Relaxed structures from a DFT study of interstitial O near the interface of amorphous Al2O3 on amorphous SiO2

They can include metastable forms and reference structures, such as a clean host or a free molecule. Learned potentials proposed many of the starting structures, and made any amorphous part.

A periodic cell (Al52O149Si35, charge -1, net moment 1 μB), relaxed in r2SCAN:
236
Lattice="11 0 0 0 11 0 0 0 24.3453" pbc="T T T"
Al 5.388 1.033 0.135
Al 2.5 2.919 0.127
Al 2.387 8.497 0.05
O 2.887 6.38 0.218
O 1.025 1.981 0.334
Si 7.156 7.467 0.279
O 4.193 8.772 0.335
Si 8.903 5.197 0.429
O 4.08 2.167 0.483
O 2.383 10.372 0.542
Al 5.996 4.859 0.593
Al 0.854 0.246 0.752
Al 10.511 2.848 0.847
O 7.649 4.383 1.13
O 9.441 1.565 1.184
O 6.089 6.581 1.19
Al 9.892 7.788 1.279
O 8.137 8.355 1.267
Al 3.824 10.095 1.582
O 5.173 0.222 1.734
O 2.638 3.689 1.744
O 9.541 6.073 1.668
O 1.91 8.091 1.713
Al 2.4 6.404 1.949
O 5.435 4.108 2.052
Al 4.172 2.953 2.173
O 10.925 3.583 2.396
O 0.612 10.9 2.501
Al 8.508 1.316 2.586
O 10.579 8.527 2.651
O 7.516 10.872 2.825
O 1.19 5.584 2.901
Al 5.446 6.83 2.933
O 5.853 8.502 2.937
Al 7.46 9.129 2.864
Al 7.128 4.125 3.004
Al 10.313 5.176 3.011
Al 1.282 9.235 2.957
O 7.071 2.296 3.107
O 3.052 9.998 3.137
Al 1.542 3.757 3.171
O 3.706 6.494 3.189
Al 5.936 0.868 3.306
O 4.414 1.989 3.621
O 8.751 4.418 3.684
Al 0.31 0.926 3.908
O 1.624 2.085 3.91
O 6.318 5.591 3.91
O 9.609 1.448 3.962
O 8.457 8.438 4.109
O 2.862 4.136 4.358
O 10.184 6.275 4.356
Al 10.275 8.006 4.405
O 1.006 8.636 4.619
Al 3.831 10.33 4.671
O 5.53 10.838 4.733
Al 3.043 5.82 4.802
Al 3.148 2.386 4.965
Al 9.442 2.405 5.448
Al 9.169 5.152 5.389
O 3.557 8.782 5.402
O 0.188 10.988 5.445
O 10.84 3.444 5.459
O 2.971 0.595 5.566
Al 6.255 5.901 5.719
Al 7.908 8.172 5.789
O 6.14 7.715 5.939
O 8.301 3.593 6.036
O 4.38 5.961 5.972
O 8 6.342 6.001
O 1.907 6.56 5.995
Al 1.965 8.37 6.128
O 9.834 8.354 6.231
O 7.893 9.973 6.245
Al 6.341 10.855 6.376
Al 9.64 10.449 6.471
Al 1.557 0.278 6.56
O 3.452 3.027 6.624
Al 4.582 8.099 6.647
O 9.449 1.257 6.755
O 6.482 1.49 6.816
O 6.049 4.473 6.847
O 10.277 5.526 6.767
Al 0.076 4.041 7.091
Al 7.063 3.056 7.154
Al 4.358 4.466 7.329
O 5.362 9.648 7.306
O 1.659 9.736 7.347
O 1.221 1.595 7.666
O 1.627 4.41 7.748
Al 9.917 6.972 7.658
Al 2.104 6.192 7.809
O 3.115 7.924 7.751
O 10.025 10.525 8.217
Al 10.485 1.359 8.334
Al 2.517 2.88 8.275
O 10.144 3.157 8.371
O 3.675 5.651 8.531
O 0.545 7.022 8.47
O 8.774 8.121 8.573
O 8.8 5.673 8.788
O 4.345 3.342 8.871
O 7.322 3.349 8.949
Al 2.545 9.338 8.956
Al 5.789 9.266 8.973
Al 8.847 9.739 9.238
Al 8.972 4.022 9.357
Al 7.827 6.924 9.43
O 7.141 10.315 9.351
O 6.204 7.618 9.482
O 4.918 0.76 9.653
O 4.242 9.474 9.674
Al 5.774 3.598 9.852
O 2.267 10.874 9.919
O 1.882 2.793 9.956
O 10.779 1.084 10.167
Al 3.653 5.408 10.339
O 1.76 5.512 10.343
Al 0.725 6.944 10.251
O 1.938 8.248 10.362
Al 6.59 0.723 10.47
O 5.526 5.189 10.55
O 8.244 1.263 10.749
Al 1.549 1.257 10.775
O 9.41 9.911 10.849
O 9.687 4.105 10.95
Al 3.894 10.722 10.954
Si 9.585 0.469 11.16
O 5.925 2.438 11.175
O 7.786 6.74 11.164
O 4.028 6.973 11.211
O 10.321 7.268 11.173
Al 1.479 3.959 11.328
Al 5.87 6.869 11.258
Si 2.91 8.072 11.73
O 3.296 4.141 11.758
O 5.772 10.818 11.797
O 3.078 1.012 11.961
O 0.893 2.336 12.201
Si 9.079 7.082 12.159
O 3.465 9.463 12.179
O 7.545 4.015 12.423
Si 9.138 4.291 12.459
O 10.032 0.681 12.697
Si 6.405 2.945 12.678
O 0.868 4.876 12.714
O 1.975 7.309 12.801
O 6.037 7.686 12.813
O 9.281 5.771 13.073
O 8.598 8.251 13.162
Si 10.735 2.006 13.32
Si 6.03 0.163 13.37
O 6.842 1.587 13.447
Si 3.657 3.96 13.355
O 9.719 3.221 13.489
O 5.258 3.779 13.457
Si 3.192 1.036 13.59
Si 1.627 5.941 13.617
Si 7.093 8.378 13.802
O 3.034 2.606 14.005
O 4.615 0.458 14.08
O 3.043 5.25 14.129
O 6.832 9.971 14.063
O 2.084 0.145 14.36
O 0.125 1.694 14.85
O 0.688 6.412 14.83
O 7.073 7.725 15.29
Si 1.08 0.603 15.54
O 0.258 10.375 16.161
Si 10.997 6.52 16.256
O 9.801 5.448 16.489
O 10.368 7.993 16.505
O 1.912 1.295 16.727
Si 6.869 7.832 16.879
O 5.408 7.23 17.254
O 7.067 9.412 17.344
Si 10.699 9.365 17.284
O 1.136 6.248 17.36
O 8.155 1.19 17.605
O 7.818 6.753 17.628
O 1.641 3.684 17.707
Si 8.855 5.534 17.806
O 3.148 8.167 17.868
O 8.2 4.03 17.976
Si 1.868 2.141 18.078
O 9.436 9.982 18.059
Si 7.954 10.593 18.088
Si 1.854 5.171 18.299
O 3.43 5.577 18.299
Si 4.21 7.015 18.286
O 0.736 9.066 18.476
Si 8.024 2.528 18.586
O 3.282 1.988 18.862
Si 2.253 8.961 18.941
O 0.745 1.508 19.099
O 9.764 6.044 19.059
O 2.86 10.432 19.074
O 6.532 2.312 19.216
O 7.287 10.793 19.568
O 9.075 2.421 19.843
O 1.127 5.18 19.758
O 4.703 7.232 19.834
Si 3.364 0.722 19.873
Si 6.364 0.999 20.17
O 4.861 0.474 20.309
Si 10.691 5.69 20.344
O 2.359 8.159 20.346
Si 0.777 1.289 20.725
O 2.335 0.996 21.117
O 9.725 4.659 21.135
Si 3.68 7.546 21.064
Si 9.676 3.073 21.216
O 10.799 0.147 21.289
O 0.229 2.639 21.409
O 0.042 6.768 21.462
O 6.723 1.446 21.649
O 3.364 6.238 21.94
O 4.367 8.656 22.019
O 9.947 8.919 22.128
O 8.822 2.625 22.505
Si 0.061 7.856 22.644
Si 10.04 10.46 22.564
O 8.55 0.038 22.805
Si 7.771 1.449 22.861
O 1.562 8.393 22.906
O 2.504 4.099 23.248
Si 3.43 5.405 23.324
Si 5.081 9.194 23.337
O 5.171 10.767 23.344
O 6.491 8.412 23.537
O 4.97 4.961 23.599
O 8.036 6.294 23.891
O 10.817 10.521 23.96
O 10.575 7.395 24.115
O 6.916 1.762 24.19
O 10.009 4.223 24.224

A periodic cell (Al52O149Si35, charge +2), relaxed in r2SCAN:
236
Lattice="11 0 0 0 11 0 0 0 24.3453" pbc="T T T"
Al 2.408 8.394 0.03
Al 5.356 0.998 0.128
Al 2.502 2.909 0.108
O 2.871 6.354 0.167
Si 7.121 7.417 0.229
O 4.207 8.704 0.345
O 1.051 1.948 0.357
Si 8.889 5.154 0.395
O 4.076 2.165 0.487
Al 5.991 4.819 0.559
O 2.39 10.286 0.582
Al 0.895 0.205 0.738
Al 10.525 2.806 0.815
O 7.644 4.343 1.121
O 9.446 1.538 1.173
O 6.064 6.543 1.164
Al 9.836 7.771 1.217
O 8.08 8.312 1.236
O 9.534 6.046 1.629
Al 3.839 10.001 1.601
O 5.129 0.193 1.734
O 2.623 3.701 1.748
O 1.861 7.986 1.677
Al 2.379 6.304 1.903
O 5.426 4.112 2.057
Al 4.162 2.947 2.156
O 10.892 3.536 2.388
O 0.617 10.842 2.483
Al 8.489 1.257 2.55
O 10.512 8.517 2.595
Al 7.397 9.085 2.819
O 7.483 10.829 2.778
O 1.159 5.526 2.908
Al 5.423 6.769 2.899
Al 1.261 9.171 2.861
Al 7.104 4.104 2.97
Al 10.316 5.154 2.959
O 5.788 8.457 2.955
O 7.08 2.272 3.098
Al 1.503 3.67 3.173
O 3.674 6.416 3.165
O 3.062 9.848 3.167
Al 5.913 0.859 3.255
O 4.402 1.992 3.614
O 8.742 4.417 3.66
Al 0.304 0.841 3.897
O 9.588 1.341 3.947
O 1.625 1.985 3.881
O 6.358 5.6 3.921
O 8.377 8.365 4.075
O 10.16 6.253 4.327
Al 10.189 7.997 4.319
O 2.733 4.06 4.42
O 0.972 8.534 4.507
Al 3.856 10.256 4.672
O 5.535 10.823 4.675
Al 3.028 5.741 4.762
Al 3.139 2.316 4.959
Al 9.111 5.166 5.336
Al 9.397 2.328 5.401
O 10.846 3.307 5.394
O 0.224 10.874 5.44
O 2.974 0.51 5.572
O 3.554 8.78 5.617
O 4.397 5.681 5.81
Al 6.207 5.921 5.757
Al 7.865 8.196 5.782
O 8.363 3.618 6.021
O 7.993 6.369 6.009
Al 1.867 8.309 5.964
O 1.981 6.563 6.103
O 7.964 10.014 6.102
Al 6.492 0.004 6.214
O 6.091 7.712 6.152
O 9.833 8.324 6.174
Al 9.684 10.397 6.442
Al 1.581 0.129 6.562
O 6.561 1.644 6.6
O 9.489 1.208 6.738
O 3.503 2.93 6.65
O 10.27 5.446 6.723
Al 4.721 8.509 6.894
Al 10.964 3.889 7.023
O 6.088 4.562 7.017
Al 7.116 3.147 7.14
Al 4.32 4.502 7.235
O 1.676 9.5 7.341
O 5.594 9.982 7.272
Al 9.822 6.92 7.576
O 1.258 1.423 7.693
O 1.535 4.199 7.661
Al 1.824 5.914 7.811
Al 2.5 2.764 8.238
O 10.116 10.459 8.189
Al 10.511 1.282 8.347
O 3.519 5.805 8.321
O 10.117 3.076 8.373
O 0.457 6.958 8.418
O 8.775 8.108 8.51
O 3.979 8.732 8.527
O 8.721 5.669 8.786
O 7.367 3.253 8.939
O 4.208 3.52 8.935
Al 2.414 9.386 9.005
Al 5.692 9.577 9.007
Al 8.945 9.691 9.245
Al 8.983 4.01 9.362
Al 7.769 6.998 9.397
O 7.314 10.316 9.371
O 6.181 7.828 9.558
O 5.069 0.067 9.781
Al 5.798 3.542 9.762
O 1.888 2.705 9.93
O 2.436 10.838 10
Al 3.631 5.226 10.097
O 1.688 5.425 10.143
O 10.841 1.004 10.191
Al 0.642 6.868 10.198
O 5.558 5.174 10.318
O 1.857 8.204 10.283
Al 6.681 0.592 10.558
Al 1.588 1.223 10.838
O 8.302 1.206 10.922
O 9.862 4.14 10.885
O 9.528 9.846 10.86
O 3.945 6.802 11.044
Al 5.767 6.786 11.033
O 5.903 2.372 11.09
O 10.272 7.239 11.143
Si 9.661 0.397 11.222
O 7.722 6.827 11.159
Al 4.023 10.786 11.154
Al 1.413 3.938 11.256
Si 2.9 7.938 11.572
O 3.246 4.13 11.652
O 3.753 9.226 11.841
O 5.877 10.899 12.033
O 3.098 0.933 12.118
O 7.615 4.006 12.097
Si 9.038 7.08 12.143
O 0.934 2.352 12.208
Si 9.195 4.286 12.366
Si 6.429 3.04 12.534
O 0.846 4.954 12.603
O 10.177 0.607 12.741
O 1.965 7.36 12.733
O 5.942 6.9 12.91
O 9.223 5.756 13.034
O 6.066 8.258 13.036
Si 3.688 4.045 13.238
O 5.306 3.982 13.214
O 8.65 8.291 13.17
Si 10.774 2.002 13.333
O 9.702 3.184 13.399
O 6.854 1.831 13.519
Si 6.162 0.364 13.558
Si 1.598 5.986 13.561
Si 3.283 1.105 13.75
O 3.182 2.7 14.001
O 3.037 5.316 14.009
Si 7.382 8.689 14.075
O 4.708 0.506 14.242
O 7.132 10.269 14.259
O 2.173 0.231 14.51
O 0.645 6.435 14.764
O 0.181 1.773 14.865
O 7.262 7.878 15.423
Si 1.077 0.667 15.626
O 0.224 10.42 16.145
Si 10.966 6.564 16.213
O 10.334 8.044 16.439
O 9.757 5.505 16.457
O 1.836 1.332 16.858
Si 6.912 7.91 17.017
O 5.422 7.332 17.218
O 1.129 6.313 17.293
Si 10.693 9.387 17.268
O 7.066 9.481 17.471
O 8.163 1.234 17.669
O 1.722 3.775 17.665
O 7.811 6.78 17.725
Si 8.856 5.553 17.813
O 3.222 8.359 17.9
O 8.201 4.057 17.999
O 9.458 10.018 18.079
Si 1.883 2.26 18.157
Si 1.885 5.269 18.246
O 3.441 5.72 18.227
Si 7.991 10.652 18.183
Si 4.23 7.142 18.271
O 0.735 9.026 18.428
Si 8.016 2.572 18.644
O 3.309 2.043 18.897
O 9.81 6.051 19.026
Si 2.226 9.025 18.979
O 0.752 1.774 19.241
O 6.528 2.343 19.282
O 2.652 10.537 19.253
O 1.185 5.251 19.721
O 7.354 10.853 19.673
O 4.734 7.286 19.823
Si 3.347 0.804 19.943
O 9.061 2.477 19.906
Si 6.341 1.013 20.213
O 4.853 0.426 20.254
Si 10.745 5.738 20.304
O 2.346 8.13 20.326
Si 0.81 1.399 20.831
Si 3.676 7.532 21.036
O 9.815 4.714 21.137
O 2.39 1.21 21.217
O 10.956 0.101 21.267
Si 9.607 3.151 21.285
O 0.04 6.862 21.389
O 6.59 1.448 21.725
O 0.078 2.573 21.666
O 3.367 6.207 21.895
O 4.297 8.638 22.038
O 9.902 8.981 22.128
O 8.571 2.872 22.496
Si 10.087 10.53 22.523
Si 0.021 7.895 22.607
O 8.658 0.252 22.706
Si 7.714 1.547 22.866
O 1.516 8.418 22.919
O 2.476 4.077 23.226
Si 3.423 5.369 23.27
Si 5.062 9.155 23.328
O 5.147 10.726 23.356
O 6.474 8.366 23.482
O 4.95 4.91 23.58
O 8 6.232 23.862
O 10.491 7.379 24.044
O 10.809 10.538 23.955
O 6.904 1.722 24.249
O 10.021 4.188 24.216

A periodic cell (Al52O149Si35, charge -2), relaxed in r2SCAN:
236
Lattice="11 0 0 0 11 0 0 0 24.3453" pbc="T T T"
Al 5.363 1.034 0.137
Al 2.464 2.906 0.112
Al 2.347 8.502 0.058
O 2.838 6.372 0.22
O 0.979 1.976 0.308
Si 7.109 7.478 0.29
O 4.152 8.778 0.331
Si 8.839 5.197 0.434
O 4.059 2.178 0.477
O 2.344 10.374 0.543
Al 5.929 4.878 0.613
Al 0.805 0.242 0.739
Al 10.457 2.839 0.824
O 7.581 4.391 1.129
O 9.403 1.541 1.167
O 6.033 6.599 1.193
Al 9.84 7.784 1.301
O 8.088 8.359 1.282
Al 3.783 10.098 1.591
O 5.139 0.216 1.727
O 2.577 3.675 1.718
O 9.489 6.067 1.666
O 1.86 8.088 1.712
Al 2.345 6.399 1.954
O 5.369 4.133 2.073
Al 4.112 2.967 2.185
O 10.857 3.57 2.373
O 0.561 10.886 2.482
Al 8.463 1.326 2.578
O 10.522 8.532 2.667
O 7.473 10.88 2.816
O 1.127 5.56 2.87
Al 7.405 9.138 2.889
Al 7.071 4.145 3.026
Al 10.265 5.168 3.012
Al 5.392 6.835 2.95
O 5.795 8.51 2.955
Al 1.236 9.229 2.962
O 7.023 2.31 3.083
Al 1.474 3.727 3.147
O 3.017 9.986 3.146
O 3.654 6.479 3.182
Al 5.895 0.878 3.309
O 4.368 1.974 3.606
O 8.703 4.423 3.676
Al 0.256 0.913 3.894
O 9.563 1.463 3.949
O 1.576 2.054 3.87
O 6.287 5.624 3.921
O 8.388 8.441 4.132
O 2.809 4.086 4.301
O 10.138 6.281 4.344
Al 10.221 8.011 4.43
O 0.982 8.614 4.61
Al 3.811 10.336 4.68
O 5.506 10.861 4.742
Al 3.024 5.75 4.793
Al 3.097 2.367 4.956
Al 9.415 2.426 5.44
O 10.829 3.449 5.436
Al 9.107 5.187 5.386
O 3.58 8.805 5.449
O 0.137 10.98 5.42
O 2.914 0.588 5.55
Al 6.186 5.924 5.774
Al 7.848 8.199 5.836
O 4.359 5.741 5.903
O 1.882 6.51 5.939
O 8.295 3.627 6.035
O 7.939 6.378 5.961
O 6.059 7.721 6.146
Al 1.968 8.319 6.092
O 9.784 8.365 6.231
O 7.859 10.011 6.227
Al 6.34 10.94 6.401
Al 9.609 10.466 6.468
Al 1.504 0.256 6.554
O 3.447 3.008 6.605
O 9.419 1.28 6.748
O 6.473 1.589 6.753
O 10.218 5.537 6.764
Al 4.569 8.334 6.837
O 6.103 4.537 6.949
Al 0.039 4.056 7.072
Al 7.09 3.108 7.205
Al 4.389 4.434 7.322
O 1.601 9.692 7.291
O 5.314 9.859 7.385
O 1.196 1.61 7.626
O 1.602 4.403 7.71
Al 9.88 6.961 7.7
O 3.015 7.863 7.687
Al 2.1 6.162 7.777
Al 2.515 2.888 8.237
O 10.089 10.55 8.184
Al 10.471 1.393 8.322
O 10.115 3.195 8.37
O 3.669 5.624 8.504
O 0.527 6.992 8.473
O 8.816 8.149 8.598
O 8.732 5.73 8.821
O 4.389 3.3 8.856
Al 2.396 9.252 8.915
O 7.333 3.354 8.997
Al 5.676 9.688 9.161
Al 8.914 9.776 9.229
O 7.306 10.452 9.229
Al 8.958 4.067 9.396
Al 7.783 7.036 9.479
O 6.242 7.899 9.645
O 4.025 9.227 9.573
O 2.191 10.884 9.787
O 5.147 0.331 9.918
O 1.91 2.824 9.916
Al 5.778 3.587 9.91
O 10.828 1.131 10.137
Al 3.694 5.439 10.311
O 1.782 5.525 10.325
Al 0.683 6.908 10.26
O 1.833 8.246 10.412
O 5.556 5.245 10.511
Al 6.756 0.714 10.553
Al 1.558 1.29 10.716
O 8.377 1.421 10.707
Al 3.737 10.637 10.745
O 9.484 9.977 10.838
O 9.738 4.191 10.963
Si 9.64 0.535 11.144
O 7.777 6.755 11.216
O 4.019 6.973 11.232
O 10.301 7.29 11.194
O 5.988 2.439 11.267
Al 1.526 3.985 11.304
Al 5.867 6.997 11.279
O 3.349 4.154 11.726
Si 2.907 8.087 11.706
O 3.044 0.962 11.843
O 6.577 10.703 11.965
O 3.515 9.482 12.102
O 0.942 2.389 12.161
Si 9.066 7.121 12.195
O 7.618 4.049 12.463
Si 9.202 4.347 12.483
O 10.098 0.731 12.686
O 0.916 4.926 12.684
Si 6.487 2.974 12.75
O 2.04 7.357 12.868
O 6.032 7.765 12.878
O 9.323 5.822 13.121
O 8.597 8.296 13.204
Si 10.81 2.053 13.296
Si 3.724 3.957 13.317
Si 6.305 0.182 13.447
Si 3.297 0.991 13.455
O 9.814 3.277 13.507
O 5.322 3.845 13.473
O 6.952 1.694 13.638
Si 1.686 5.954 13.615
O 4.748 0.438 13.827
O 3.137 2.557 13.901
Si 7.102 8.423 13.879
O 3.079 5.215 14.121
O 2.23 0.124 14.328
O 6.869 9.979 14.371
O 0.261 1.707 14.805
O 0.758 6.37 14.863
O 7.112 7.651 15.328
Si 1.201 0.594 15.476
O 0.344 10.376 16.093
Si 0.036 6.505 16.263
O 9.821 5.453 16.502
O 10.43 7.992 16.487
O 2.001 1.273 16.7
Si 6.891 7.789 16.905
Si 10.752 9.39 17.219
O 5.433 7.174 17.291
O 1.136 6.217 17.408
O 7.077 9.368 17.388
O 8.152 1.176 17.579
O 1.627 3.641 17.732
O 7.847 6.736 17.687
Si 8.883 5.515 17.823
O 3.143 8.088 17.845
O 8.225 4.009 17.969
O 9.47 10.003 17.973
Si 1.89 2.093 18.06
Si 7.974 10.576 18.064
Si 1.859 5.126 18.324
O 3.442 5.516 18.315
Si 4.216 6.958 18.295
O 0.773 9.123 18.437
Si 8.036 2.507 18.566
O 3.285 1.963 18.885
Si 2.283 8.941 18.898
O 0.759 1.408 19.043
O 2.979 10.378 18.998
O 9.788 5.989 19.093
O 6.541 2.301 19.197
O 7.327 10.793 19.558
O 9.085 2.384 19.826
O 1.153 5.14 19.795
O 4.677 7.206 19.848
Si 3.392 0.666 19.852
Si 6.39 0.991 20.158
O 4.888 0.466 20.319
O 2.341 8.17 20.326
Si 10.71 5.633 20.378
Si 0.773 1.197 20.67
O 2.318 0.854 21.074
Si 3.647 7.544 21.066
O 10.737 0.107 21.237
Si 9.713 2.999 21.204
O 9.753 4.587 21.161
O 0.275 2.574 21.34
O 0.042 6.707 21.508
O 6.752 1.463 21.629
O 3.319 6.243 21.945
O 4.338 8.658 22.013
O 9.935 8.874 22.101
O 8.907 2.506 22.509
Si 10.006 10.419 22.531
Si 0.043 7.828 22.659
O 8.499 10.954 22.789
Si 7.777 1.397 22.859
O 1.542 8.379 22.904
O 2.468 4.09 23.234
Si 3.383 5.404 23.326
Si 5.041 9.203 23.337
O 5.13 10.778 23.333
O 6.451 8.425 23.542
O 4.925 4.966 23.601
O 7.991 6.309 23.897
O 10.801 10.523 23.911
O 10.545 7.415 24.138
O 6.909 1.729 24.173
O 9.931 4.216 24.213

A periodic cell (Al52O149Si35, charge +1, net moment 1 μB), relaxed in r2SCAN:
236
Lattice="11 0 0 0 11 0 0 0 24.3453" pbc="T T T"
Al 2.391 8.404 0.028
Al 5.358 0.997 0.123
Al 2.508 2.91 0.124
O 2.88 6.341 0.179
Si 7.135 7.419 0.231
O 4.195 8.703 0.336
O 1.056 1.953 0.359
Si 8.911 5.157 0.406
O 4.085 2.166 0.499
Al 6.008 4.817 0.572
O 2.378 10.289 0.586
Al 0.875 0.214 0.738
Al 10.529 2.813 0.834
O 7.661 4.348 1.13
O 9.458 1.535 1.165
O 6.079 6.544 1.165
Al 9.857 7.762 1.212
O 8.099 8.314 1.231
O 9.549 6.043 1.647
Al 3.833 10.006 1.592
O 5.136 0.185 1.727
O 1.867 7.99 1.68
O 2.642 3.714 1.752
Al 2.388 6.308 1.913
O 5.443 4.116 2.07
Al 4.176 2.956 2.168
O 10.922 3.548 2.394
Al 8.506 1.267 2.544
O 0.617 10.86 2.49
O 10.516 8.53 2.586
Al 7.415 9.095 2.808
O 7.496 10.837 2.768
Al 5.443 6.774 2.899
O 5.807 8.462 2.948
Al 1.257 9.188 2.852
Al 7.135 4.108 2.987
Al 10.325 5.15 2.99
O 1.202 5.542 2.963
O 7.087 2.272 3.091
Al 5.927 0.86 3.24
Al 1.523 3.682 3.181
O 3.697 6.433 3.159
O 3.065 9.864 3.165
O 4.416 1.989 3.618
O 8.761 4.38 3.688
Al 0.314 0.871 3.899
O 1.65 1.994 3.887
O 6.37 5.613 3.929
O 9.595 1.355 3.953
O 8.386 8.391 4.077
O 10.164 6.269 4.33
Al 10.193 7.998 4.311
O 2.775 4.061 4.421
O 0.968 8.56 4.499
Al 3.026 5.753 4.738
Al 3.86 10.281 4.665
O 5.545 10.829 4.664
Al 3.154 2.331 4.972
Al 9.12 5.192 5.338
Al 9.4 2.378 5.385
O 10.865 3.321 5.407
O 0.236 10.898 5.444
O 2.992 0.526 5.59
O 3.551 8.8 5.606
O 4.389 5.713 5.814
Al 6.209 5.938 5.754
Al 7.872 8.216 5.778
Al 1.864 8.33 5.945
O 7.997 6.393 6.022
O 8.366 3.65 6.058
O 1.979 6.586 6.086
O 7.963 10.036 6.11
Al 6.491 0.032 6.202
O 6.095 7.731 6.153
O 9.835 8.345 6.178
Al 9.684 10.435 6.421
Al 1.587 0.148 6.566
O 6.532 1.666 6.609
O 9.481 1.24 6.725
O 3.507 2.954 6.679
O 10.28 5.476 6.737
Al 4.717 8.522 6.878
Al 10.96 3.92 7.021
O 6.08 4.591 7.032
Al 7.101 3.164 7.14
Al 4.312 4.542 7.241
O 5.578 10.005 7.246
O 1.675 9.508 7.338
Al 9.82 6.943 7.568
O 1.258 1.439 7.702
O 1.527 4.229 7.682
Al 1.819 5.945 7.779
Al 2.489 2.794 8.238
O 10.109 10.483 8.174
Al 10.495 1.308 8.319
O 3.508 5.859 8.332
O 10.12 3.099 8.38
O 0.465 6.977 8.431
O 8.77 8.124 8.519
O 3.985 8.752 8.525
O 8.702 5.685 8.794
O 7.349 3.268 8.951
O 4.203 3.594 8.977
Al 2.405 9.375 8.996
Al 5.679 9.624 8.975
Al 8.925 9.721 9.215
Al 8.969 4.026 9.346
O 7.298 10.368 9.336
Al 7.763 7.011 9.398
O 6.195 7.891 9.57
O 5.041 0.118 9.737
Al 5.801 3.595 9.791
O 1.891 2.715 9.938
O 2.406 10.836 9.982
Al 3.646 5.258 10.104
O 10.811 1.021 10.18
O 1.715 5.437 10.192
Al 0.657 6.865 10.203
O 1.883 8.191 10.298
O 5.583 5.236 10.353
Al 6.656 0.63 10.525
Al 1.552 1.228 10.815
O 9.493 9.861 10.839
O 8.272 1.224 10.933
O 9.789 4.14 10.895
Al 5.795 6.88 11.041
O 5.885 2.395 11.106
O 3.993 6.821 11.133
O 10.257 7.23 11.119
Al 3.986 10.813 11.101
Si 9.632 0.411 11.209
O 7.678 6.815 11.179
Al 1.45 3.94 11.277
Si 2.907 7.949 11.61
O 3.271 4.128 11.678
O 3.726 9.27 11.837
O 5.835 10.876 11.971
O 3.067 0.951 12.084
Si 9.032 7.063 12.12
O 0.916 2.347 12.206
O 7.578 3.998 12.197
Si 9.165 4.276 12.384
Si 6.405 2.999 12.578
O 0.847 4.936 12.619
O 10.152 0.608 12.729
O 1.953 7.357 12.747
O 6.014 7.779 12.936
O 9.214 5.757 13.034
O 8.595 8.277 13.117
Si 10.758 1.995 13.33
O 5.289 3.932 13.293
Si 3.672 4.027 13.27
O 9.695 3.184 13.415
Si 6.086 0.292 13.512
O 6.819 1.742 13.518
Si 1.593 5.973 13.57
Si 3.225 1.091 13.718
O 4.874 7.83 13.666
O 3.131 2.679 14.008
O 3.031 5.306 14.035
Si 7.278 8.543 13.984
O 4.642 0.47 14.197
O 6.95 10.1 14.181
O 2.112 0.203 14.461
O 0.639 6.429 14.767
O 0.145 1.749 14.866
O 7.187 7.761 15.351
Si 1.048 0.639 15.612
O 0.206 10.392 16.147
Si 10.966 6.535 16.219
O 9.77 5.46 16.45
O 10.324 8.01 16.444
O 1.841 1.307 16.821
Si 6.897 7.851 16.964
O 5.411 7.284 17.214
O 1.135 6.281 17.289
Si 10.685 9.352 17.273
O 7.088 9.429 17.381
O 8.171 1.189 17.641
O 1.71 3.74 17.656
O 7.806 6.73 17.669
Si 8.861 5.514 17.803
O 3.216 8.314 17.889
O 8.211 4.014 17.985
Si 1.875 2.219 18.136
O 9.45 9.972 18.088
Si 7.98 10.605 18.145
O 3.432 5.677 18.239
Si 1.872 5.23 18.251
Si 4.222 7.101 18.275
O 0.738 8.995 18.421
Si 8.022 2.524 18.629
O 3.305 2.01 18.869
O 9.802 6.044 19.009
Si 2.23 8.992 18.971
O 0.748 1.71 19.207
O 6.529 2.298 19.249
O 2.666 10.504 19.221
O 7.311 10.79 19.617
O 1.157 5.21 19.714
O 4.733 7.257 19.82
Si 3.342 0.776 19.924
O 9.063 2.424 19.889
O 4.846 0.408 20.246
Si 6.341 0.976 20.192
Si 10.719 5.71 20.305
O 2.354 8.105 20.32
Si 0.799 1.369 20.812
Si 3.683 7.516 21.042
O 9.764 4.686 21.103
O 2.382 1.178 21.189
O 10.945 0.085 21.266
Si 9.608 3.118 21.266
O 0.04 6.819 21.395
O 0.103 2.584 21.61
O 6.623 1.394 21.696
O 3.387 6.193 21.903
O 4.32 8.632 22.02
O 9.916 8.946 22.126
O 8.604 2.817 22.491
Si 10.092 10.49 22.529
Si 0.034 7.867 22.607
O 8.653 0.195 22.719
Si 7.728 1.505 22.855
O 1.539 8.379 22.899
O 2.499 4.065 23.228
Si 3.437 5.362 23.286
Si 5.06 9.152 23.327
O 5.128 10.724 23.353
O 6.474 8.368 23.492
O 4.968 4.909 23.591
O 8.02 6.236 23.869
O 10.829 10.511 23.95
O 10.529 7.349 24.055
O 6.901 1.713 24.225
O 10.032 4.189 24.219
